DFT results

AlRuO4 (P21/c)
functional: r2SCAN
formation energy: -1.98 eV per atom

CaGa2O4 (Pna21)
functional: r2SCAN
formation energy: -2.46 eV per atom

ZrW2O8 (P213)
functional: r2SCAN
formation energy: -2.66 eV per atom

CaNi2As2 (I4/mmm, #139)
functional: r2SCAN
formation energy: -0.73 eV per atom

BiRu2O6 (P-31m, #162)
functional: r2SCAN
formation energy: -1.17 eV per atom

YxMg1−xB2 (x = 0.75) (P6/mmm, #191), random-alloy phase
functional: r2SCAN
formation energy: -0.49 eV per atom

Sc4C3 (I-43d, #220)
functional: r2SCAN
formation energy: -0.64 eV per atom

Cu2Zn0.917Mg0.083SiSe4 (Pmn21, #31), random-alloy phase
functional: r2SCAN
formation energy: -0.50 eV per atom

ScxV1−xN (x = 0.25) (Fm-3m, #225), random-alloy phase
functional: r2SCAN
formation energy: -1.44 eV per atom

AsP (C2/m, #12)
functional: r²SCAN+rVV10
formation energy: 0.03 eV per atom

Li2RuSnN (P4/mmm, #123)
functional: r2SCAN
formation energy: -0.34 eV per atom

AlxGa1−xP (x = 0.246) (F-43m, #216), random-alloy phase
functional: r2SCAN
formation energy: -0.58 eV per atom

ScxY1−xN (x = 0.631) (Fm-3m, #225), random-alloy phase
functional: r2SCAN
formation energy: -2.04 eV per atom

Sr2P2Se6 (R-3, #148)
functional: r²SCAN+rVV10
formation energy: -1.06 eV per atom

MgWO3(TeO3) (R3, #146)
functional: r²SCAN+rVV10
formation energy: -2.06 eV per atom

BaSixGe1−xO3 (x = 0.75) (P212121, #19), random-alloy phase
functional: r2SCAN
formation energy: -3.04 eV per atom